PBE predicts that CrBa₃As₃ in Cmce has a magnetic moment of 0.43 μ_B/atom.

rVV10 predicts that Na₂ReCl₆ in R-3 (remark: not the ground state) has a magnetic moment of 0.33 μ_B/atom.

LDA+U gives KCrO2 in C2/m a magnetic moment of 0.00 μ_B/atom.

PW91 predicts that Fe2PtNi in P3m1 has a magnetic moment of 1.60 μ_B/atom.

optB88-vdW gives a two-dimensional crystal of vanadium(IV) selenide (VSe₂) (uniaxial ε = +1% along the shortest lattice translation) (remark: not the ground state; doubtful) a magnetic moment of 0.14 μ_B/atom.

PBEsol gives Sn₂Cu₃Co₃ in Pmm2 (-1.5% strain applied along the [010] axis) a magnetic moment of 0.24 μ_B/atom.

r²SCAN predicts that a two-dimensional crystal of YGdBr₆ (both in-plane lattice constants changed by +1%) has a magnetic moment of 0.88 μ_B/atom.

PBEsol gives CrTiO₃ in R3c a magnetic moment of 0.40 μ_B/atom.